Simulation summary

[vdW-DF2] ZrCl4 adsorbed on bare Re(0001), coverage 0.95 per nm², intact: shortest bond from adsorbate Zr to surface Re = 2.83 Å